Calculated properties

low-density amorphous structure of InGaZnO4 at 5.53 grams per cubic centimetre, O atom (bonded to 1 In, 2 Ga and 1 Zn; 3.11 Å from the defect) at interstitial H (charge -1; as H on metal; nearest metals Zn at 1.7 Å, Zn at 1.9 Å, Zn at 2.1 Å, Ga at 2.7 Å and Zn at 2.7 Å) by r²SCAN (remark: such values missed their lab check; a learned potential made the glass; usually not the lowest form at this charge) -> quadrupole coupling C_Q of ¹⁷O -1.95 MHz, field-gradient asymmetry η 0.05
amorphous Si3N4 with 4.3 NH2 and 4.3 NH per nm², reaction SiH2I2 → SiH2I* + I*, 1.16 nm² cell by optB88-vdW//r²SCAN+rVV10 (remark: r2SCAN+rVV10 missed its lab check on barriers; its edge-sharing tetrahedra may be unusually reactive; one patch of a glass that a learned potential made; the adsorbed molecule has a nearly broken bond; the slab has a lower form) -> activation barrier (from the adsorbed state) 0.89 eV
pair of neutral K and Sn atoms in vacuum, lowest electronic state found, head-on collision, vs. center-of-mass energy by scalar-relativistic ωB97M-V (remark: not checked against measurements) -> distance of closest approach (at 1 eV) 2.325 Å, distance of closest approach (at 3 eV) 2.110 Å, distance of closest approach (at 10 eV) 1.762 Å, distance of closest approach (at 30 eV) 1.453 Å, distance of closest approach (at 100 eV) 1.123 Å, distance of closest approach (at 300 eV) 0.842 Å
fragmentation of gaseous Ti(NH2)2 into Ti(NH2) and NH2⁻ upon electron capture by PBE0-D3(BJ)//ωB97X-D3(BJ) (remark: not checked against measurements) -> thermochemical threshold energy at 0 K 3.39 eV
Pd (111) surface, no adsorbates, etch step CF4(g) → CF3 (on 1 Pd) + F (on 3 Pd) (CF4 breaking its C-F bond), in-plane supercell area: 1.05 nm2 by RPBE//r²SCAN+rVV10 (remark: not checked against measurements; its electronic state is in doubt) -> adsorption energy before reaction (negative if bound) 0.22 eV, reaction energy (from the separated reactants to the product) 1.21 eV
interstitial H in amorphous In-Zn oxide (In:Zn = 1:1) by r²SCAN (remark: a learned potential made the glass; not checked against measurements; the RPA puts such levels lower in energy; some of its traps are shallow in r2SCAN, and may ionise in a larger cell) -> standard deviation over samples of the transition level (+1/-1, between each charge's most stable site) 0.22 eV
one Al atom on suspended single-layer 1T-PtSe2 with a closest-spaced pair of V_Se, one per face by HSE06+rVV10 on r²SCAN+rVV10 geometries (remark: not checked against measurements; leaving the opening costs more) -> barrier to pass through the sheet from where it lands 0.90 eV
dangling bond on an N atom bonded to two Si and one Al, near Si3N4/polar-Al0.25Ga0.75N interfaces, 1.1 Å into the amorphous Si3N4 from interface 1, the metal face, (0001), of Al0.25Ga0.75N against Si3N4 by HISS (remark: one site in one model; shallow levels aren't counted; the carrier is trapped on other atoms nearby) -> stable charge with the Fermi level at the VBM of Al0.25Ga0.75N 0.00 e, stable charge with the Fermi level at the CBM of Al0.25Ga0.75N -1 e